DFT results

hexagonal diamond silicon (P6$_{3}$/mmc, No. 194) by PBEsol -> total energy with respect to the diamond structure 9.72 meV per atom